Within r2SCAN+rVV10, Y3AlSe2 (Immm) is found to have a C11 of 121 GPa, a C12 of 15.9 GPa, a C13 of 72.0 GPa, a C22 of 175 GPa, a C23 of 19.7 GPa and a C33 of 130 GPa. MnGa2SeS3 (P1) was studied in DFT (r2SCAN), where its energy separation to the next valence band of the same spin equals 0.11 eV. Within DFT (r2SCAN), BaNpO4(OH)·H2O (P-1) is found to have a C45 of 1.3 GPa, a C46 of 5.1 GPa and a C56 of 0.0 GPa. MnTi2(PO4)3 (R-3c) was studied in r2SCAN+U, where its spontaneous magnetization equals 0.21 T. BiCdInS4 (Imma) was studied in r2SCAN with spin–orbit coupling, where its energy separation of the spin-split valence bands equals 0.00 meV, its valence-band spin-splitting constant equals 0.00 eV Å, its conduction band spin-splitting energy equals 0.00 meV and its conduction band spin splitting parameter αc equals 0.00 eV Å. Sr2Ni2As2N (C2/m) was studied in DFT (r2SCAN), where its C11 equals 129 GPa, its C12 equals 40.8 GPa, its C13 equals 39.5 GPa, its C22 equals 145 GPa, its C23 equals 52.7 GPa and its C33 equals 97.8 GPa. Within DFT (r2SCAN), Mn5FeGe3 (P63/mcm) is found to have a largest spin magnetic moment in an atom-centered sphere of 3.51 μ_B and a ΔE (lowest non-altermagnetic order minus lowest altermagnetic order) of -121 meV per magnetic atom. C14H12Cl2N2 (P21/c) was studied in r2SCAN+rVV10, where its electron effective mass for density of states calculations equals 9.1 m_0, its conduction-band effective DOS at 300 K equals 6.9e+20 cm^-3, its spacing of the two lowest CBs equals 0.00 eV, its effective hole mass equals 24 m_0, its density of states effective mass of holes equals 15 m_0 and its effective density of states at the valence band edge at 300 K equals 1.4e+21 cm^-3. Within DFT (r2SCAN), Mg4PdBi (C2/c) is found to have an ε″ (interband, 0.5 eV) of 52, an ε″ (interband, 0.75 eV) of 44, an ε″ (interband, 1 eV) of 37, an ε″ (interband, 1.25 eV) of 38, an ε″ (interband, 1.5 eV) of 33 and an ε″ (interband, 2 eV) of 24. Within DFT (r2SCAN), SrPt2CuSi2 (P-3m1) is found to have an ε″ (interband, 3 eV) of 8.5 and an ε″ (interband, 5 eV) of 5.9. Within hybrid DFT (HSE06), CaAu2S2 (I41/amd) is found to have a calculated Eg^dir of 2.08 eV, a calculated Eg (with SOC) of 1.80 eV and a calculated min. direct gap (incl. SOC) of 1.80 eV. Rb3Ag2HgCl9 (P-3m1) was studied in r2SCAN+rVV10, where its shortest Ag–Cl bond length equals 2.52 Å, its shortest Hg–Cl bond length equals 2.60 Å and its shortest Rb–Cl bond length equals 3.60 Å.